DFT results

| Compound | Space group | System | Functional | Result |
|---|---|---|---|---|
| monoclinic AsOsTe | #14 | - | r²SCAN | cell volume per atom 20 Å³ per atom |
| orthorhombic LuPt | #62 | - | r²SCAN | stiffness coefficient c44 51.6 GPa; stiffness coefficient c55 37.6 GPa; stiffness coefficient c66 56.3 GPa |
| orthorhombic Ba2Bi2In | #36 | - | r²SCAN+rVV10 | average interband ε₂ between 800 and 2500 nm 7.2 |
| orthorhombic Al2RhSc | #63 | - | r²SCAN | n(Sc 3d) per atom summed over filled states 1.7; normalized first moment of the occupied Sc 3d projected density of states about EF -2.08 eV; n(Rh 4d) per atom summed over filled states 8.5; normalized first moment of the occupied Rh 4d projected density of states about EF -2.95 eV; n(Al 3p) per atom summed over filled states 2.3; normalized first moment of the occupied Al 3p projected density of states about EF -3.06 eV |
| monoclinic As2BNi8 | #12 | - | r²SCAN | real permittivity ε′ at 633 nm -1.7; imaginary part of the relative permittivity at 633 nm 19 |
| cubic MnRuSiTa | #216 | - | HSE | theoretical VBM–CBM gap 0.6 eV |
| tetragonal Ga3GeLa2Rh4 | #115 | - | r²SCAN | N(EF) 0.54 per eV per atom |
| ernstburkeite (C2H30MgO18S2) | - | - | r²SCAN+rVV10 | n(S 3p) per atom summed over filled states 1.3; occupied S 3p band center relative to the valence band maximum -5.56 eV |
| triclinic MoO3 (molybdic oxide) | #2 | - | r²SCAN | electron effective mass along a direction 6° from [100] 0.47 m0; electron effective mass m* along a direction tilted 6° from the reciprocal axis b* 0.67 m0; electron effective mass along c 28 m0 |
| trigonal Ba2In2Sr | #164 | - | r²SCAN | electric field gradient Vzz at Ba -4.76 ×10²¹ V/m²; ηQ(Ba) 0.00; Ba quadrupolar coupling constant CQ (absolute value) 27.1 MHz; maximum barium nuclear quadrupole resonance (NQR) frequency 13.6 MHz; electric field gradient Vzz at Sr 6.26 ×10²¹ V/m²; ηQ(Sr) 0.00 |
| orthorhombic I (elemental iodine) | #71 | - | r²SCAN+rVV10 | shortest I–I bond length 2.94 Å |
| trigonal F6LiNpTl | #163 | 237Np Mössbauer resonance | r²SCAN | isomeric shift of Np referred to NpAl2 -7 mm/s |
| trigonal Cu2GdLaO4 | #164 | - | r²SCAN | DOS effective mass md* of the conduction band 2.4 m0; effective density of states in the conduction band at 300 K 9.3e+19 per cm³; energy offset of the next same-spin conduction band 0.00 eV; valence-band hole effective mass 4.7 m0; hole DOS mass mdh 7.3 m0; 300 K effective density of valence-band states NV 4.9e+20 per cm³ |
| hexagonal Ga2S3 | P61 | - | r²SCAN shifted to the HSE06 gap | index of refraction at 589 nm for light polarized perpendicular to the c-axis 2.44; c-axis refractive index at 589 nm 2.46 |
| monoclinic Ga2SY4 | #12 | - | r²SCAN | shortest Ga–Ga bond length 2.64 Å; shortest Y–S distance 2.73 Å |
| tetragonal RhZr3 | #121 | - | r²SCAN | saturation magnetic polarisation Js 0.037 T; spin polarization P at the Fermi energy 6 % |
| MnAg3Au12 | P4/mmm | - | r²SCAN | net spin moment 0.0 Bohr magnetons per atom |
| rhombohedral In3K3O8Pd | #166 | - | r²SCAN | average atomic basin volume of potassium from Bader analysis 18.1 Å³; average atomic basin volume of palladium from Bader analysis 11.5 Å³; average atomic basin volume of indium from Bader analysis 12.4 Å³; average atomic basin volume of oxygen from Bader analysis 14.4 Å³ |
| Sr3Pa2ZrN6 | C2/m | - | r²SCAN | hyperbolic spectral bandwidth Δ(ħω) 0.00 eV; average interband ε₂ between 800 and 2500 nm 6.1 |
| hexagonal P3Ti3V2 | #193 | - | r²SCAN | real permittivity ε′ at 633 nm -3.4; imaginary part of the relative permittivity at 633 nm 25 |
| Pd5Zn2As | Pbam | - | r²SCAN | ρλ figure of merit along the worst transport axis 29.5 ×10⁻¹⁶ Ω m² |
| tetragonal AmRa2S6 | #137 | - | HSE | theoretical VBM–CBM gap 0.9 eV |
| rhombohedral CuMn2PdSb2 | #160 | - | r²SCAN | saturation magnetic polarisation Js 0.90 T; spin polarization P at the Fermi energy 74 % |
| tetragonal HfP2Sc2 | #127 | - | r²SCAN | shear modulus 80.2 GPa; Young modulus 195 GPa; lateral contraction ratio ν 0.22; crystallographic density Dx 6.14 g/cm^3; bulk modulus (K) 114 GPa; elastic anisotropy index Aᵁ 0.05 |
| monoclinic Co2La4Mg5 | #10 | - | r²SCAN | imaginary part of the interband dielectric function at 3 eV 9.7; imaginary part of the interband dielectric function at 5 eV 4.0 |
| orthorhombic LiO4PdTl | #74 | - | r²SCAN | electron effective mass along c 0.59 m0; b-axis electron effective mass 0.75 m0; electron mass parallel to the a-axis 0.90 m0 |
| CsRbPtTe2 | Imm2 | - | r²SCAN+rVV10 | E above hull 7 meV atom⁻¹; cohesive energy 3.50 eV/atom; crystallographic density Dx 6.16 g/cm^3; SOC-corrected formation energy -0.932 eV/atom |
| tetragonal Hf2TiZn3 | #123 | - | r²SCAN | Fermi-level density of states g(EF) in the presence of SOC 0.25 per eV per atom; cohesive energy including spin-orbit coupling 3.75 eV/atom |
| HfTa2Ir9 | P4/mmm | - | r²SCAN | real permittivity ε′ at 633 nm 17; imaginary part of the relative permittivity at 633 nm 21 |
| tetragonal MnNiTa4 | #97 | - | r²SCAN | average atomic basin volume of tantalum from Bader analysis 16.5 Å³; average atomic basin volume of manganese from Bader analysis 14.1 Å³; average atomic basin volume of nickel from Bader analysis 14.8 Å³ |
| SrNiPdAl5 | Imm2 | - | r²SCAN | shortest Ni–Al distance 2.27 Å; shortest Pd–Al distance 2.40 Å; shortest Sr–Ni distance 3.30 Å |
| Ac2CuCoO6 | C2/m | - | r²SCAN+U | cell volume per atom 12 Å³ per atom |